Formula	Space group	System	Theory	Remark	Formation energy [eV per atom]	expt.
Ba2PdHgO4	P4/mmm	-	DFT (LDA)	-	-1.96	-
SnAuAg	No. 139	-	DFT-PBEsol	-	-0.13	-
Ga2In2PAs3	No. 160	-	r2SCAN+SOC	doubtful: it includes the strain energy of another functional's geometry	-0.40	-
Ge2BiSbTe5	P1	P1 order with 56% unlike pairs	DFT-r2SCAN	doubtful: it includes the strain energy of another functional's geometry	-0.07	-
Ga2FeTe4	No. 111	-	PW91	doubtful: it includes the strain energy of another functional's geometry	-0.20	-
Ni6Fe3PrAs5	No. 40	-	DFT-PBE	-	-0.36	-
LiCu3In2	P-6m2	-	DFT-PBE	-	0.06	-
Ge2Si3C3Sn2	No. 156	-	rev-vdW-DF2	-	0.38	-
RuIrCuAg	P4mm	-	DFT-PBEsol	-	0.15	-
In4SbAs3	No. 215	-	DFT-PBEsol	-	-0.16	-
α-cristobalite SiO2	P41212	-	DFT-PBE	doubtful: it includes the strain energy of another functional's geometry	-2.81	formation enthalpy = -909.5 kJ/mol (α-cristobalite, 298 K)
Au2PdSn3	R-3c	-	DFT-PBE	-	-0.24	-
Al2CuRh	No. 99	-	revTPSS	doubtful: it includes the strain energy of another functional's geometry	-0.47	-
Ge2ZrTiO6	No. 25	-	DFT-PBE	-	-2.21	-
In2CuAu6Pd	No. 156	-	AM05	doubtful: it includes the strain energy of another functional's geometry	0.05	-
WNbO5	No. 26	-	DFT-PBEsol	-	-2.31	-
HgAgEu	No. 62	-	PBE+U	-	-0.40	-
PbHfSi2O8	No. 119	-	DFT-PBEsol	-	-2.56	-
TaNb2N3	Immm	-	DFT-r2SCAN	-	-1.08	-
Ti5SnN6	C2/m	-	DFT-r2SCAN	-	-1.38	-
TaC	P-62m	-	r2SCAN+SOC	-	-0.23	TaC (Fm-3m): formation enthalpy = -0.7467 eV/atom (298 K)
IrRhCo2	Cm	-	optB86b-vdW	doubtful: it includes the strain energy of another functional's geometry	0.05	-
Zr2ScKO6	No. 25	-	MACE-MPA-0 (machine-learned potential)	-	-3.14	-
TiAl3O6	R3	-	DFT-PBEsol	-	-3.02	-
Se3MoO12	P4	-	DFT-PBEsol	-	-0.63	-
Sr4Sn3	I-43d	-	DFT-PBEsol	doubtful: it includes the strain energy of another functional's geometry	-0.49	-
Ta3Nb4P7	C2/m	-	DFT-PBE	-	-0.62	-
MoSeTe	No. 59	-	rev-vdW-DF2	-	-0.46	-
BiCuK2Cl6	No. 225	-	SevenNet-l3i5 (machine-learned potential)	-	-1.29	-
GaB5N4P2	No. 38	-	PBE+D3(BJ)	-	-0.25	-
ZnMgSiO4	No. 24	-	MACE-MPA-0 (machine-learned potential)	-	-2.55	-
SnAu6Sb	No. 25	-	DFT-r2SCAN	doubtful: it includes the strain energy of another functional's geometry	0.04	-